Simulation summary

Tricarbonyl(trimethylenemethane)ruthenium adsorbed on a full inhibitor layer of pivalic acid (bound by tBuCOOH → C5H9O2* + ½ H2; 3.4 per nm²) on clean Cu(111) (lateral cell area: 1.48 nm²) was studied in optB88-vdW//r²SCAN+rVV10 (remark: not checked against measurements), where its energy change on adsorption of the intact molecule (negative if bound) equals -0.60 eV.
Within one-shot HSE06 on r²SCAN+rVV10 orbitals and geometries, a freestanding (100) film of orthorhombic TiO2 (brookite, space group Pbca) with a thickness of 6 cation layers (hkl in the 9.2 × 5.4 × 5.1 Å cell setting, 1 H2O/28 Å² adsorbed on each face) (remark: not checked against measurements; sensitive to the arrangement of H; the k-mesh can miss a band edge) is found to have an ionization energy averaged over both surfaces of 8.20 eV.
Within LAK on r²SCAN geometries, an O atom (bonded to 1 In and 2 Ga; 3.73 Å from the defect) at interstitial H (charge -1; as a hydroxyl; nearest metals Zn at 2.5 Å, Zn at 2.5 Å, In at 2.6 Å, Ga at 2.7 Å and Ga at 2.9 Å) in low-density amorphous InGaZnO4 (5.53 g/cm³) (remark: such values missed their lab check; a learned potential made the glass; metals trap two of the electrons, and in HSE06 such forms are almost never as stable as charge +1) is found to have a ¹⁷O C_Q of 4.45 MHz.
An added O atom (bonded to 2 Hf at 2.02 to 2.10 Å and 1 Ti at 2.07 Å; 2.1 Å into the monoclinic HfO2(010) from the electrode's outer plane) at interstitial O (2.1 Å into the monoclinic HfO2(010) from the electrode's outer plane) in a stack of monoclinic HfO2(010) sandwiched between TiN(001) electrodes was studied in PBEsol ΔSCF on r²SCAN geometries (remark: atoms' shifts narrowly missed their lab check; one small model of the interface; the stack has a lower, rebuilt form; includes a wider rearrangement of the stack; atoms move off their sites; the oxide's binding energies are probably too high), where its O 1s CEBE (zero at EF, scale calibrated to one measured line) equals 530.59 eV.
The reaction Hf(NMe2)4 → Hf(NMe2)3* + NMe2* (dissociative adsorption) on bare monoclinic ZrO2(-111) (1.33 nm² slab cell) was studied in RPBE//r²SCAN+rVV10 (remark: not checked against measurements), where its energy of adsorption before reaction, with negative values for bound states equals 0.00 eV, its reaction energy with the separated reactants as the zero of energy, to the product equals 0.42 eV and its reaction energy for the lowest-energy site found, from separated reactants to product equals -0.40 eV.
Within ωB97M-V with measured sublimation enthalpies, the reaction Rh(EtCp)(chd)(g) + 39/4 O2(g) → Rh(s) + C6H6(g) + 7 CO2(g) + 11/2 H2O(g) (chd: 1,3-cyclohexadiene) (remark: this method missed its lab check) is found to have a reaction enthalpy ΔH at T = 298 K of -42.82 eV.
Within r²SCAN-D4/SMD//B3LYP-D4 with 12 explicit outer waters, the loss of H⁺ from [FeCl(H2O)5]⁺ to give [FeCl(OH)(H2O)4] in water (remark: the same calculation in ωB97M-V/SMD missed its lab check; the method's mean absolute error on like measurements is 2.6 log units) is found to have an acid ionization constant (pK_a) at 25 °C of 5.7.
Within rev-vdW-DF2, the loss of one H atom from adsorbed CH3CHC to the Ir(111) surface, leaving CH2CHC* and H* (remark: this method missed its lab check) is found to have a transition-state energy relative to the adsorbed reactant of 0.78 eV.
Within CCSD(T)//ωB97X-D3(BJ), the electron-attachment-induced cleavage of vapor-phase TiF3(NH2) into neutral TiF2(NH2) and the atomic fluorine anion (remark: not checked against measurements) is found to have a thermochemical threshold at 0 K of 2.49 eV.
gaseous Si(CF3)⁺ (singlet, rearranged, cation of: (trifluoromethyl)silicon) was studied in ωB97X-D3(BJ), where its ZPE equals 0.340 eV and its maximum harmonic vibrational wavenumber equals 1435 cm⁻¹.
the adsorbed Ta(HBr)NBr species on the N-terminated (10-11) facet of ε-phase TaN was studied in rev-vdW-DF2 (remark: some starts fell apart, so it may be short-lived), where its d(Ta_ads–N_surf), shortest equals 2.19 angstrom, its d_min(Ta_ads-Ta_surf) equals 2.72 angstrom, its d(Br_ads–Ta_surf), shortest equals 2.72 angstrom, its d(N_ads–Ta_surf), shortest equals 2.08 angstrom, its longest intra-adsorbate Ta-Br bond length equals 2.72 angstrom and its d(Br–H) in the adsorbate equals 1.48 angstrom.
Within PBEsol, Y-doped wurtzite GaN with Y on 16.7% of cation sites (σ = 0, Ga40Y8N48 SQS (one configuration), lowest path found for P reversal of 48 f.u., no constraint on the path) (remark: not checked against measurements) is found to have a polarization switching barrier of 85.3 meV per formula unit.
One impact of a neutral 25 eV Ar atom on Cl-terminated Si(100)-(2×1) (one Cl per dimer atom) (incident along the normal, aimed at a point 0.1 Å from the middle of the widest gap between the top atoms, on a line that passes 1.90 Å from Si 1.2 Å below the top and 0.15 Å from Si 2.5 Å below the top, slab at 0 K, depths below the host's highest atom, negative above it) was studied in r²SCAN molecular dynamics (remark: one trajectory, not a mean), where its distance between the projectile and the closest atom at time 1.2 fs equals 3.72 angstrom, its distance between the projectile and the closest atom at time 7.1 fs equals 3.28 angstrom, its distance between the projectile and the closest atom at time 13 fs equals 2.93 angstrom, its distance between the projectile and the closest atom at time 19 fs equals 2.69 angstrom, its distance between the projectile and the closest atom at time 25.1 fs equals 2.63 angstrom and its distance between the projectile and the closest atom at time 31.2 fs equals 2.74 angstrom.
The reaction [C4H7O2]* + HfCp(NMe2)3 → NMe2* + [C4H7O2]Hf(C5H5)(NMe2)2 (HfCp(NMe2)3 = (cyclopentadienyl)tris(dimethylamido)hafnium) at a full inhibitor layer of butanoic acid (bound by nPrCOOH + OH* → C4H7O2* + H2O; 3.4 per nm²), less one molecule per cell, on amorphous SiO2 with 4.1×10¹⁴ OH/cm² (lateral cell area: 1.45 nm²) was studied in ωB97M-V//r²SCAN+rVV10 (remark: not checked against measurements; one patch of a glass that a learned potential made; the separated products may be too high; the slab has a lower form), where its ΔEr for non-interacting reactants going to non-interacting products equals -0.52 eV.
Within r²SCAN + transition-state theory with r²SCAN vibrations, Pt2Si [No. 139] (0.2 at.% Si-rich) (remark: this method missed its lab check on diffusion in compounds; a lower path may exist) is found to have an activation energy for net-transport (non-tracer) diffusion of whole formula units in the basal plane at 300 °C of 1.52 eV, a base-10 logarithm of the in-plane (basal) formula-unit diffusion coefficient for net, non-tracer transport, in cm²/s, at 100 °C of -24.0, a base-10 logarithm of the in-plane (basal) formula-unit diffusion coefficient for net, non-tracer transport, in cm²/s, at 300 °C of -16.8, a base-10 logarithm of the in-plane (basal) formula-unit diffusion coefficient for net, non-tracer transport, in cm²/s, at 400 °C of -14.8, a D0,⟂c(formula unit), net transport, not tracer of 0.0004 cm²/s and an activation volume of the effective mass-transport diffusion coefficient of complete formula units, non-tracer, ⊥ c of 0.68 atomic volumes.
S substituting for Si at the (112)[1-10] symmetric tilt grain boundary in C11b MoSi2 (one solute atom per 0.82 nm²) was studied in PBEsol (remark: not checked against measurements), where its solute segregation energy to the energetically preferred site from a substitutional site in bulk MoSi2 (negative if bound) equals -0.95 eV.
Within HSE06 on r²SCAN geometries, silicon-doped R3m InGaZnO4 with a dopant concentration of 3.1×10²¹ cm⁻³ (25% of the indium sites) (host crystal with unmixed Ga and Zn layers at its undoped r2SCAN lattice constants, regularly spaced neutral dopants, without spin-orbit effects) (remark: this method missed its lab check) is found to have a Fermi level position above the VBM of 4.461 eV, a doping-induced increase in optical bandgap of 1.471 eV, an optical effective mass of electrons m*_opt of 0.663 m_0 and a bare plasma frequency ωp of 2.53 eV.
An O atom (bonded to 3 In and 1 Zn; 2.93 Å from the defect) at interstitial H (charge -1; as H on metal; nearest metals Zn at 1.7 Å, Zn at 1.8 Å, In at 2.6 Å, In at 2.9 Å and Ga at 3.0 Å) in amorphous phase of In-Ga-Zn-O with 5:1:6 cation stoichiometry was studied in LAK on r²SCAN geometries (remark: such values missed their lab check; a learned potential made the glass; usually not the lowest form at this charge), where its ¹⁷O C_Q equals 3.93 MHz.
an O vacancy near the interface of orthorhombic Hf0.5Zr0.5O2(100) on amorphous SiO2 (0.3 Å into the orthorhombic Hf0.5Zr0.5O2 from interface 1, at a site bonded to 1 Hf + 1 Si + 1 Zr) was studied in HSE06 (remark: one site in one model; shallow levels aren't counted), where its lowest-formation-energy charge state at the VBM of orthorhombic Hf0.5Zr0.5O2 equals 2 e and its most stable charge state for EF at the conduction band minimum of orthorhombic Hf0.5Zr0.5O2 equals -2 e.
C2H4/hydroxylated α-Al2O3(0001), bridging OH density 15.3 nm⁻² (non-dissociative adsorption, θ = 0.73 nm⁻²) was studied in r²SCAN+rVV10, where its net charge of the adsorbed species by Bader partitioning equals 0.00 e and its ΔE_vac on adsorption equals 0.04 eV.
Within r²SCAN on r²SCAN+rVV10 geometries, a C atom (bonded to 2 H, N and C; C-N 1.41 Å, C-C 1.52 Å) of intact adsorbed trimethyl(pyrrolidino)silane on 0.25 ML O(hcp)/Ru(0001)-(2×2) (surface coverage 0.99 nm⁻²) is found to have a ground-state q_Bader(C) of 0.42 e, a Bader charge of C with the core hole (hole charge included) of -0.68 e and an adsorbate's uptake of Bader electrons in response to core ionisation (overstates the charge transfer) of 0.51.
(Ca, Si)-codoped w-AlN with Ca on 16.7% and Si on 16.7% of cation sites ((0001) film, -2% biaxial strain, one Al32Ca8Si8N48 SQS) was studied in r²SCAN+rVV10 (remark: not checked against measurements), where its open-circuit LA velocity along c, vL^D equals 10.00 km s⁻¹.
A Ga atom (bonded to 4 O at 1.79 to 1.93 Å) in amorphous In-Ga-Zn oxide (In:Ga:Zn = 2:1:3) (defect-free, quenched sample 2) was studied in LAK on r²SCAN geometries (remark: such values missed their lab check; a learned potential made the glass), where its nuclear quadrupole coupling constant C_Q of ⁷¹Ga equals 18.4 MHz.
The reaction N-H* + InMe3 → N-InMe2* + CH4 (first ligand exchange) on TiN(111), with a full layer of NH in the places of the next N (0.93 nm² cell) was studied in RPBE//r²SCAN+rVV10 (remark: not checked against measurements), where its energy of adsorption before reaction, with negative values for bound states equals 0.53 eV, its energy change on going from the separated reactants to the separated products equals -0.43 eV, its reaction energy excluding product desorption (separated reactants to adsorbed products) equals -0.29 eV and its energy required to desorb the gaseous product equals -0.14 eV.
Within r²SCAN with semicore states, an O atom (bonded to 2 In and 1 Ga at 1.94 to 2.16 Å) in amorphous indium-gallium oxide (2:1 In:Ga) (defect-free, melt-quenched sample 1) (remark: such values missed their lab check; a learned potential made the glass) is found to have a ¹⁷O C_Q of 4.51 MHz.
Within r²SCAN-D4//ωB97X-D3(BJ), the gas-phase dissociative ionization e⁻ + SiMe3(NHtBu) → SiMe2(NHtBu) + CH3⁺ + 2 e⁻ (remark: not checked against measurements) is found to have a thermochemical threshold at 0 K of 13.69 eV.
Within HSE06, NbGe2 [No. 180] (r2SCAN-relaxed structure) is found to have a vF (Fermi-surface average) of 4.77 ×10⁵ m/s.
a Ga dangling bond (backed by two As and one O) with added H near the interface of Al2O3 on cation-terminated In0.5Ga0.5As(001) (0.4 Å from interface 1 into the In0.5Ga0.5As, whose upper (001) face is cation-terminated and abuts Al2O3) was studied in r2SCAN (remark: one site in one model; a lower structure may be missing; not checked against measurements), where its H binding energy at fixed charge state q = 0 (free-atom reference, positive = bound) equals 3.11 eV, its H BE w.r.t. isolated atom (Fermi level at In0.5Ga0.5As VB maximum, positive = bound) equals 2.55 eV, its energy cost of removing the bound H as a free atom with EF at mid-gap of In0.5Ga0.5As equals 2.64 eV and its binding energy with respect to free atomic hydrogen for a Fermi level at the In0.5Ga0.5As conduction-band edge (positive means favourable) equals 2.74 eV.
Within CCSD(T)//ωB97X-D3(BJ), the gas-phase dissociative ionization e⁻ + nPrCHO → CH3CH2CH2CO⁺ + H + 2 e⁻ (parent molecule: butanal) is found to have a thermochemical threshold at 0 K of 10.39 eV.
Within RPBE, Cu at the Σ9 (114)[1-10] symmetric tilt grain boundary in bcc Mo (one solute atom per 0.84 nm²) (remark: only its sign in r2SCAN was checked against measurements) is found to have a change in ideal work of separation per segregant atom, Rice-Wang thermodynamic model, segregant at its most favourable site on either fracture surface (negative if embrittling) of -0.75 eV.
An In atom (neighbours O at 2.01, 2.05, 2.10, 2.15, 2.40 and 2.63 Å; nearest metal Ga at 2.94 Å; 3.39 Å from the defect) at interstitial H (charge +1; as a hydroxyl; nearest metals Zn at 2.4 Å, Ga at 2.5 Å, In at 2.6 Å, In at 2.9 Å and Ga at 3.0 Å) in amorphous phase of In-Ga-Zn-O with 3:2:1 cation stoichiometry was studied in r2SCAN (remark: such values missed their lab check, which had only other elements; a learned potential made the glass), where its ¹¹⁵In nuclear quadrupole coupling constant (C_Q) equals -295 MHz and its η (EFG) equals 0.34.
Within HSE06 on r²SCAN geometries, an O atom (bonded to 2 In and 1 Ga; 3.00 Å from the defect) at an O vacancy (charge +2; the missing O was bonded to 3 In; nearest metals In at 1.9 Å, In at 2.2 Å, In at 2.6 Å, In at 3.5 Å and In at 3.7 Å) in amorphous phase of In-Ga-Zn-O with 10:1:1 cation stoichiometry (remark: such values missed their lab check; a learned potential made the glass; the structure isn't a minimum in HSE06; includes a lasting rearrangement of the glass) is found to have a ¹⁷O C_Q of 6.23 MHz.